La3NiO6S3W [P6_3/m] by r²SCAN => site moments (Ni) 0.69 μB, site moments (S) 0.05 μB
Nb4NiS8 [P6_3/mmc] by r²SCAN => site moments (Ni) 1.23 μB
KLi2UBr6 [C2/c] by r²SCAN+U => site moments (U) 2.78 μB
FeRh2Sc [Fm-3m] by r²SCAN => site moments (Sc) -0.05 μB, site moments (Fe) 3.53 μB, site moments (Rh) 0.65 μB
Cs2La2PaSe6 [C2/m] by r²SCAN+rVV10 => site moments (Pa) 0.96 μB
NbFe4In [F-43m] by r²SCAN => site moments (Nb) -1.10 μB, site moments (Fe) 2.52 μB, site moments (In) -0.07 μB
Ag2Br5Np [P1] by r²SCAN+rVV10 => site moments (Np) 3.74 μB
La2MgSr [P4mm] by r²SCAN => site moments (Mg) -0.07 μB
AcO6PtPu [P-31c] by r²SCAN => site moments (Pu) 2.86 μB, site moments (O) -0.05 μB
InPdTiZr [P4mm] by r²SCAN => site moments (Zr) -0.08 μB, site moments (Ti) 0.68 μB
La4Ge2Bi [I-42d] by r²SCAN => site moments (La) 0.07 μB
CsIn2PuI6 [P1] by r²SCAN+U => site moments (Pu) 4.94 μB
KBr2Cl6 [C2/c] by r²SCAN+rVV10 => site moments (Br) 0.12 μB
FePd2Pt8 [C2/m] by r²SCAN => site moments (Fe) 3.56 μB, site moments (Pd) 0.23 μB
Ga2Ni3Pt2 [C2/m] by r²SCAN => site moments (Pt) 0.04 μB
Zr4Co3Ni [Pmm2] by r²SCAN => site moments (Ni) -0.04 μB